DFT results

Within PBEsol + transition-state theory with r2SCAN vibrations, hexagonal niobium disilicide (space group P6₂22, hexagonal) (Si-rich by 0.2 at.%) (remark: the same calculation in r2SCAN missed its lab check on diffusion in compounds; a lower path may exist) is found to have a local Arrhenius slope −k_B ∂ln D/∂(1/T) at 300 °C for net-transport, non-tracer D of Nb within the basal plane of 4.50 eV, a base-10 logarithm of the in-plane (basal) diffusion coefficient of Nb for net transport rather than tracer motion, in cm²/s, at 100 °C of -64.8, a base-10 logarithm of the in-plane (basal) diffusion coefficient of Nb for net transport rather than tracer motion, in cm²/s, at 300 °C of -43.5 and a base-10 logarithm of the in-plane (basal) diffusion coefficient of Nb for net transport rather than tracer motion, in cm²/s, at 400 °C of -37.7. P42/mnm SnO₂ with [Bi_Sn] = 1.7×10²¹ cm⁻³ (6.25% of Sn sites) (periodically repeated neutral dopants, lattice constants fixed at the undoped r2SCAN values, no SOC) was studied in TASK on r2SCAN geometries (remark: not checked against measurements; its carriers are neither clearly free nor bound), where its computed average minority-spin in-gap impurity band energy relative to the VBM equals 2.20 eV, its computed lower edge of the minority-spin impurity band in the gap relative to the VBM equals 1.66 eV, its computed top of the minority-spin in-gap impurity band relative to the VBM equals 2.35 eV, its occupancy of the minority-spin in-gap impurity band equals 2 %, its in-gap IB weight on Bi (minority spin, ↓) equals 32 % and its weight of the minority-spin in-gap impurity band on the neighbors of Bi equals 48 %. Within r2SCAN on r2SCAN+rVV10 geometries, an isolated HfO₂(110) slab of 5 cation layers cleaved from the bulk polar orthorhombic Pmn21 phase (reference cell for hkl: 3.4 × 5.1 × 3.8 Å, adsorbate loading per face: 2 H₂O per 47 Å²) (remark: the same calculation in r2SCAN+rVV10 missed its lab check) is found to have a surface energy γ (mean of both faces, relative to the crystal and free H2O at 0 K) of 0.39 J/m² and an integral adsorption energy per H₂O, starting from the uncovered film (negative for exothermic uptake) of -1.486 eV. Within CCSD(T)-corrected RPA+rSE//r2SCAN+rVV10, MeNH2 adsorbed on α-quartz SiO2(0001) with 9.7 geminal silanols per nm² (coverage 0.70 per nm², intact) (remark: this method missed its lab check) is found to have a ΔE_ads (negative means binding) of -0.61 eV. the gas-phase dissociative ionization e⁻ + MoO2(OMe) → MoO(OMe)⁺ + O + 2 e⁻ was studied in ωB97M-V//ωB97X-D3(BJ) (remark: not checked against measurements), where its E_th (thermochemical, 0 K) equals 13.78 eV. The reaction O-H* + Mo(NMe2)4 → O-Mo(NMe2)3* + HNMe2 (Mo(NMe2)4 = tetrakis(dimethylamido)molybdenum) at a full inhibitor layer of acetylacetone (enol) (bound by Hacac + OH* → C5H7O2* + H2O; 3.6 per nm²) on OH-terminated amorphous Al₂O₃ (7.2 OH nm⁻²) (A = 1.11 nm², P = 10 Pa) was studied in transition-state theory on HSE06-D3(BJ)//r2SCAN+rVV10 (remark: not checked against measurements; a surface atom is drawn up, over an unknown barrier; an unconfirmed saddle; one patch of a glass that a learned potential made; the slab has a lower form; with estimated vibrations), where its Arrhenius activation energy referenced to the adsorbed state at 250 °C equals 3.45 eV, its log10 of the surface reaction rate constant relative to the adsorbed state, k in s⁻¹, T = 250 °C equals -23.8, its log10 of the back-reaction rate constant in s⁻¹ at 250 °C equals 2.6 and its log10 of the probability of reaction per gas-surface collision at 250 °C equals -36.9. Within r2SCAN + defect scattering theory, off-center P_W in tetragonal tungsten silicide (space group I4/mmm, tetragonal) (remark: not checked against measurements; only the initial slope, as a whole at.% may add far less) is found to have an average residual resistivity per at.% over crystal directions, dilute limit of 125 μΩ cm per at.%, an a-axis residual resistivity per atomic percent in the dilute limit of 137 μΩ cm per at.% and a residual resistivity increase per at.% of defects along [001], dilute limit of 102 μΩ cm per at.%. Within LC-ωPBE-D3(BJ)/SMD//B3LYP-D4, the aqueous cleavage of the Si-O bond of Si(OSiH3)3-OSiH3 (a cluster model of SiO2) by H3PO4 (3 further explicit waters, etchant at 1 mol/L, associative path) (remark: this method missed its lab check; the change with temperature is unreliable) is found to have a decadic logarithm of the Eyring–Polanyi rate per bond in s⁻¹ at 80 °C with etchant at 1 mol dm⁻³ of -0.2 and a decadic logarithm of the Eyring–Polanyi rate per bond in s⁻¹ at 160 °C with etchant at 1 mol dm⁻³ of 0.0.